Ga$_2$MoTiGe$_2$ [F222, no. 22] was studied in r²SCAN, where its bulk modulus B$_0$ equals 143 GPa.

Within r²SCAN, TaBaSe$_3$ [P6$_3$/mmc, no. 194] is found to have a bulk modulus B$_0$ of 48 GPa.

Th$_3$SiC [Cmcm, no. 63] was studied in GGA-PBEsol, where its bulk modulus B$_0$ equals 93 GPa.

Within r²SCAN, Co$_4$Ge$_3$As [Pm, no. 6] is found to have a bulk modulus B$_0$ of 158 GPa.

In$_3$Hf$_5$N$_3$ [R3m, no. 160] was studied in r²SCAN, where its bulk modulus B$_0$ equals 148 GPa.

Within r²SCAN+rVV10, VTaO$_4$ [I4$_1$md, no. 109] is found to have a bulk modulus B$_0$ of 237 GPa.

Ta$_2$Zn$_4$O$_9$ [Pbcn, no. 60] was studied in r²SCAN, where its bulk modulus B$_0$ equals 171 GPa.

Within r²SCAN+rVV10, Mo$_3$Na$_2$Te$_4$ [P$\bar{1}$, no. 2] is found to have a bulk modulus B$_0$ of 30 GPa.

Sr2Nb2O7 [Fd-3m] was studied in GGA-PBEsol, where its bulk modulus B$_0$ equals 152 GPa.

Sc$_3$CO$_2$ [C2/m, no. 12] was studied in r²SCAN, where its bulk modulus B$_0$ equals 181 GPa.

AsI3 [R-3] was studied in r²SCAN+rVV10, where its bulk modulus B$_0$ equals 9 GPa.

Sc5Ta2N8 [Cmcm] was studied in r²SCAN, where its bulk modulus B$_0$ equals 235 GPa.